{"compound": "Ga₅Mn₆", "space_group": "No. 194", "method": "r²SCAN", "volume per atom [A^3/atom]": 14.8}
{"compound": "RbK3P2O7", "space_group": "C2221", "method": "r²SCAN", "volume per atom [A^3/atom]": 17.2}
{"compound": "WZr₂B₆", "space_group": "No. 191", "method": "r²SCAN", "volume per atom [A^3/atom]": 9.7}
{"compound": "Cs3Cu3P2", "space_group": "R-3m", "method": "r2SCAN+rVV10", "volume per atom [A^3/atom]": 27.9}